First-principles data

(0001)-oriented β-Si₃N₄ with 6.0 NH₂ and 6.0 NH surface species per nm², band of the antisymmetric Si-N stretch of N bonded to Hf and two Si (one mode per cell) at the reacting site before the step N-HfCl2(NH2)* + NH3 → N-HfCl(NH2)2* + HCl (earlier: HfCl4 binds at N-H and loses Cl as HCl, then NH3 replaces the grafted group's Cl with NH2, releasing HCl), simulation cell of 1.5 nm²; GGA-PBEsol (remark: not checked against measurements); infrared intensity (per cell, field normal to the surface): 37 km/mol
Si(001)-2×1 with all other surface sites capped by H, band of the Si-H stretch of SiH bonded to Cl and two Si (one mode per cell) at the reacting site before the step Cl* + H* → HCl(g) (with both atoms from the first of two neighbouring top atoms that aren't dimerised (SiH-Cl and SiH-H); each site atom also has an outer H), simulation cell of 2.4 nm²; r2SCAN+rVV10 (remark: not checked against measurements); infrared intensity (per cell, field normal to the surface): 0.3 km/mol
amorphous SiO₂ with a surface OH density of 4.1 nm⁻², band of the bend of OH bonded to Si (the lower in wavenumber of 2 such; 2 modes per cell) at the reacting site after the step O-H* + SiMe3(OMe) → O-SiMe2(OMe)* + CH4, simulation cell of 1.5 nm²; rev-vdW-DF2 (remark: not checked against measurements; one small patch, and a learned potential made the glass; the product may have lower forms); infrared intensity (per cell, field normal to the surface): 78 km/mol
amorphous HfO2 with 6.7 OH per nm², band of the bend of OH bonded to two Hf (mixed with the bend of OH bonded to Hf and Mo; the 3rd highest in wavenumber of 4 such; one mode per cell) at the reacting site after the step O-H* + MoO2Cl2 → O-MoO2Cl* + HCl, 1.2 nm² cell; GGA-PBEsol (remark: not checked against measurements; one small patch, and a learned potential made the glass; the product may have lower forms; rough, from few k-points); infrared intensity (per cell, summed over both in-plane directions): 40 km/mol
clean Ru(0001) surface, band of the symmetric C-H stretch of CH3 bonded to Al (one mode per cell) at the reacting site before the step AlMe2* → AlMe* + Me* (earlier: AlMe3 monomer dissociates at its bond to Me), simulation cell of 1.0 nm²; GGA-PBEsol (remark: not checked against measurements; one Me had left the Al atom beforehand, which the equation doesn't show; other bonds also changed, which the equation doesn't show); infrared intensity (per cell, field normal to the surface): 2.2 km/mol
bare Mo(110), band of the antisymmetric C-H stretch of CH3 bonded to three Mo (one mode per cell) at the reacting site after the step Pt(MeCp)Me3 → Pt(MeCp)Me2* + Me*, 1.1 nm² cell; GGA-PBEsol (remark: not checked against measurements; other bonds also changed, which the equation doesn't show; the product may have lower forms); infrared intensity (per cell, field normal to the surface): 0.0 km/mol
clean Ir(111) surface, band of the in-plane vibration of H bonded to three Ir (the higher in wavenumber of 2 such; one mode per cell) at the reacting site before the step F* + H* → HF (earlier: HF dissociates at a bond to H), simulation cell of 1.0 nm²; r2SCAN+rVV10 (remark: not checked against measurements); infrared intensity (per cell, field normal to the surface): 0.1 km/mol
amorphous InGaZnO₄ with a surface OH density of 6.9 nm⁻², band of the symmetric C-H stretch of CH2 bonded to C and N (2 modes per cell) at the reacting site before the step O-SiH2(NEt2)* + H2O → O-SiH2(OH)* + HNEt2 (earlier: SiH2(NEt2)2 binds at O-H and loses NEt2 as HNEt2), simulation cell of 1.2 nm²; r2SCAN+rVV10 (remark: not checked against measurements; one small patch, and a learned potential made the glass); infrared intensity (per cell, field normal to the surface): 28 km/mol
hydroxylated α-Al2O3(0001), with 15.3 bridging OH per nm², band of the bend of OH bonded to two Al (the highest in wavenumber of 3 such; one mode per cell) at the reacting site after the step O-H* + O-MoF5* → (O)2MoF4* + HF (earlier: MoF6 binds at O-H and loses F as HF), 1.4 nm² cell; r2SCAN+rVV10 (remark: not checked against measurements; the product may have lower forms); infrared intensity (per cell, field normal to the surface): 0.3 km/mol
4H-SiC(0001) surface with each topmost Si atom terminated by one H, band of the torsion of CH3 bonded to N (mixed with the skeletal bend at Hf bonded to three N and Si; rock of CH3 bonded to N; 4 modes per cell) at the reacting site after the step Si-H* + Hf(NMe2)4 → Si-Hf(NMe2)3* + HNMe2, simulation cell of 1.0 nm²; rev-vdW-DF2 (remark: not checked against measurements; the product may have lower forms); infrared intensity (per cell, field normal to the surface): 19 km/mol
clean Co(0001) surface, band of the symmetric Co-Mo stretch of Mo bonded to three Cl, five Co and O (mixed with the motion of the slab's own bonds; one mode per cell) at the reacting site after the step MoOCl4 → MoOCl3* + Cl*, simulation cell of 0.8 nm²; rev-vdW-DF2 (remark: not checked against measurements; the product may have lower forms; less sure, as it couples to atoms that were held); infrared intensity (per cell, field normal to the surface): 0.1 km/mol